Task: estimate the r2SCAN+rVV10 result for Cd3TeSe2 (Imm2).
Answer: ρ 5.68 g/cm^3, formation energy with respect to competing phases 8 meV/atom and cohesive energy Ec 2.63 eV/atom

Task: estimate the r2SCAN+U result for CdNiO₂ (Fd3̄m).
Answer: ρ 7.66 g/cm^3 and formation energy with respect to competing phases 68 meV/atom

Task: estimate the r2SCAN result for Mg3B2N4 (Pmm2).
Answer: ρ 2.95 g/cm^3, formation energy with respect to competing phases 184 meV/atom and cohesive energy Ec 5.02 eV/atom

Q: What does r2SCAN give for InMo₃N₅ (Pmm2)?
A: The ρ is 7.66 g/cm^3, the formation energy with respect to competing phases is 63 meV/atom, the cohesive energy Ec is 5.20 eV/atom and the DOS at the Fermi level is 0.23 per eV per atom.

Q: What does r2SCAN give for Ga₂HfTaN₅ (Pmc2₁)?
A: The ρ is 8.59 g/cm^3, the formation energy with respect to competing phases is 97 meV/atom and the cohesive energy Ec is 5.94 eV/atom.

Task: estimate the r2SCAN+U+rVV10 result for SnV₂O₅ (C2/c).
Answer: ρ 5.79 g/cm^3 and formation energy with respect to competing phases 11 meV/atom

Q: What does r2SCAN+rVV10 give for In₂SiS₅ (P1̄)?
A: The ρ is 4.01 g/cm^3, the formation energy with respect to competing phases is 56 meV/atom and the cohesive energy Ec is 3.90 eV/atom.

Q: What does r2SCAN give for NbMn3Os2 (R32) (no spin)?
A: The ρ is 13.47 g/cm^3, the cohesive energy Ec is 5.02 eV/atom and the DOS at the Fermi level is 1.069 per eV per atom.

Task: estimate the PBEsol result for Ca3Fe2B4C4AsP (Aea2).
Answer: ρ 3.94 g/cm^3, formation energy with respect to competing phases 74 meV/atom and DOS at the Fermi level 0.20 per eV per atom

Q: What does r2SCAN give for HgF₂ (Fm3̄m)?
A: The ρ is 9.28 g/cm^3, the formation energy with respect to competing phases is -220 meV/atom and the cohesive energy Ec is 2.35 eV/atom.
In experiments on it, the cohesive energy is 2.25 eV per atom (heats of formation).

Task: estimate the r2SCAN result for Ga₂AlAs₃ (Imm2).
Answer: ρ 4.75 g/cm^3, formation energy with respect to competing phases 3 meV/atom and cohesive energy Ec 3.49 eV/atom

Q: What does r2SCAN give for Sn₅Ge₄ (P3̄)?
A: The ρ is 5.51 g/cm^3, the formation energy with respect to competing phases is 55 meV/atom, the cohesive energy Ec is 3.48 eV/atom and the DOS at the Fermi level is 0.18 per eV per atom.

Q: What does r2SCAN give for Ca₂Fe₂TaN₅ (P2₁/c)?
A: The ρ is 5.25 g/cm^3, the formation energy with respect to competing phases is 55 meV/atom and the cohesive energy Ec is 5.43 eV/atom.

Q: What does r2SCAN give for ZrO₂ (P4/n)?
A: The ρ is 6.23 g/cm^3, the formation energy with respect to competing phases is 48 meV/atom and the cohesive energy Ec is 7.48 eV/atom.
In experiments on ZrO2 (phase not stated), the density is 5.8 g/cm³ (engineering ceramic) and the cohesive energy is 7.573 eV per atom (heats of formation).

Q: What does r2SCAN give for Co₄Pt (I4/m)?
A: The ρ is 12.05 g/cm^3, the formation energy with respect to competing phases is 58 meV/atom, the cohesive energy Ec is 4.95 eV/atom and the DOS at the Fermi level is 0.92 per eV per atom.

Task: estimate the r2SCAN result for Sr₂Co₂N₃ (Pmmm).
Answer: ρ 5.32 g/cm^3, cohesive energy Ec 4.35 eV/atom and DOS at the Fermi level 0.277 per eV per atom